Computed values

## overlayer of HfO2 on (001)-oriented InP terminated by indium atoms, In atom (bonded to 4 O at 2.11 to 2.36 Å and 1 P at 2.61 Å; 0.1 Å into the amorphous HfO2 from the interface) in a stack
DFT-HSE06 results
remark: one small model of the interface
IAO atomic charge of indium in the electronic ground state: 0.95 e

## reaction H2O* + O* → 2 OH* on Mo(110) precovered with 10.7 O per nm², supercell area of 1.12 nm²
harmonic transition-state theory on r2SCAN+rVV10//rev-vdW-DF2 results
remark: the same calculation in rev-vdW-DF2 missed its lab check on clean surfaces' barriers; the layer rearranges into a lower form than its reference; the layer has a lower arrangement that the search missed
log10 of the forward reaction rate per site in s⁻¹ at unit coverages and 200 °C: 8.7
log10 of the forward reaction rate per site in s⁻¹ at unit coverages and 300 °C: 9.3
log10 of the forward reaction rate per site in s⁻¹ at unit coverages and 400 °C: 9.7

## IrAl (Pm-3m), interstitial N, most stable site without zero-point energy, N next to 4 Al and 2 Ir, N taken from N2 gas
DFT-r2SCAN results
remark: not checked against measurements; the real crystal is probably full of vacancies, unlike this ideal one
dissolution energy neglecting zero-point vibrations: 3.35 eV

## germanium dangling bond back-bonded to three germanium atoms near the interface of HfO2 with Ge(001), 0.7 Å into the Ge from interface 2, the lower (001) face of Ge against HfO2, total charge 0, reaction: Ge• + H2 → Ge-H + H
r2SCAN+rVV10 results
remark: one path at one site in one model; the released atom ends up bonded, not free; an end point may not be fully relaxed; more than one step, with one saddle converged; not checked against measurements
apparent activation energy relative to the separated neutral dangling bond and gas-phase H2: 1.22 eV

## (10-14) surface of MgCl2, reaction Mg(NMe3)* + 2 Cl* → Mg vacancy + MgCl2(NMe3)(g) at a top Mg atom (originally bonded to 5 Cl), 1.56 nm² supercell
HSE06-D3(BJ)//r2SCAN+rVV10 results
remark: not checked against measurements
energy to desorb the etch product: 3.21 eV

## gaseous Se2, name: diselenium
ωB97X-D3(BJ) results
Se–Se distance: 2.144 angstrom

## amorphous Ga-Zn oxide (Ga:Zn = 5:1), Ga atom (bonded to 5 O; 2.65 Å from the defect) at interstitial H (charge -1; as a hydroxyl; nearest metals Ga at 2.5 Å, Ga at 2.6 Å, Ga at 2.6 Å, Ga at 2.7 Å and Ga at 2.8 Å)
DFT-r2SCAN results
remark: not checked against measurements; a learned potential made the glass; metals trap two of the electrons, and in HSE06 such forms are almost never as stable as charge +1; without the cell's charged background, about 0.2 eV higher per unit of positive charge; with the core hole its sign may differ
Ga 1s binding energy shift in the initial-state approximation, relative to the Ga mean in the pristine film: 0.47 eV
initial-state Ga 1s core-level binding energy shift relative to the same atom in the defect-free structure: 0.46 eV

## perovskite-type SrZrO3, pseudomorphic (001) layer, equibiaxial strain -3%, crystal symmetry P21/m, pseudocubic axis convention a ≤ b
r2SCAN+rVV10 results
remark: this method missed its lab check; r2SCAN+rVV10 missed a lab check of how strain shifts anatase's soft mode
soft-mode frequency along the a axis: 149 cm^-1
soft-mode frequency (E ∥ b): 80 cm^-1
soft-mode frequency along the c axis: 80 cm^-1
proportion of the ionic dielectric response along a arising from the soft phonon: 0.16
Δε_soft/ε_ion along b: 0.18
proportion of the ionic dielectric response along c arising from the soft phonon: 0.37